[r2SCAN+U] CaMnZr2O6 in R3: volume = 13.0 Å³ per atom